Calculated properties

Crystal  Symmetry  Case  Theory  Computed band gap [eV]
TiVW  #129  (100) face, 10.8 Å film  DFT-LDA  0.00
Ru<sub>2</sub>Te<sub>3</sub>  #148  -  DFT (PBEsol)  0.00
Ba<sub>2</sub>Al  #189  -  r2SCAN meta-GGA  0.00
Na<sub>3</sub>GaI<sub>4</sub>  #139  -  HSE06 hybrid DFT  2.76